Simulation summary

Calculations on InPS2Se2 (100) (C2, monoclinic) (5.9 Å thick film) with DFT (PBEsol) yield an electron affinity χ of 4.56 eV.

With MS2, we obtain for a neutral S-on-Pt antisite (next to 1 S and 5 Se) in a sheet of Pt2SSe3 (24-atom cell) (remark: doubtful) an electron affinity χ of 4.32 eV.

Calculations on TiO2-II (110) (Pbcn, orthorhombic) (10.5 Å thick film) with r2SCAN meta-GGA yield an electron affinity χ of 4.57 eV. Measurements on TiO2 (phase not stated) find an electron affinity of 4.8 eV (single crystal, (110) face, derived from measured work function minus bulk Fermi level depth, UPS and conductivity).

With MVS, we obtain for the (010) surface of SnSi8C (Cm) (3.7 Å film) an electron affinity χ of 4.52 eV.

With r2SCAN meta-GGA, we obtain for double perovskite La2NiTiO6 (010) (5.5 Å thick film) an electron affinity χ of 2.96 eV.

Calculations on Ce2N2Se (10-11) (P-3m1, trigonal) (6.1 Å thick film) with DFT (PBEsol) yield an electron affinity χ of 1.96 eV.

With TPSS, we obtain for NaF3 (11-20) (R-3m, rhombohedral) (7.4 Å thick film) an electron affinity χ of 5.60 eV.

Calculations on ordered Cd0.5Zn0.5O (010) (Cmc21, orthorhombic) (12.6 Å thick film) with r²SCAN+D3(BJ) yield an electron affinity χ of 5.21 eV.

With HSEsol, we obtain for CuBi3O6 (110) (P2/m, monoclinic) (9.5 Å thick film) an electron affinity χ of 4.78 eV.

Calculations on the (11-20) surface of ZnTe (P6422) (11.4 Å film) with HSE06 hybrid DFT yield an electron affinity χ of 4.09 eV. Experimentally, ZnTe (F-43m) has an electron affinity of 3.5 eV (300 K).

With vdW-DF3-opt1, we obtain for a thin film exposing the (100) face of BaZrN2 (~10 Å thick, outermost Ba replaced by Ca) an electron affinity χ of 2.11 eV.

Calculations on InSb3Se6 (010) (P21/m, monoclinic) (8.2 Å thick film) with DFT (PBEsol) yield an electron affinity χ of 4.11 eV.

Calculations on Ba2GeO2Te2 (110) (P21/m, monoclinic) (9.3 Å thick film) with mTASK yield an electron affinity χ of 1.03 eV.

Calculations on a two-dimensional crystal of TaGaOCl4 (C2, monoclinic) (layer number N = 1) with TM yield an electron affinity χ of 4.98 eV.

With r2SCAN meta-GGA, we obtain for BaMgS2 (100) (Pmmn, orthorhombic) (12.5 Å thick film) an electron affinity χ of 1.82 eV.

With DFT-LDA, we obtain for a (010) film of Cd4ZnS5 (about 10 Å thick ({110} on the underlying cubic axes), with Se for the outermost S) an electron affinity χ of 4.55 eV.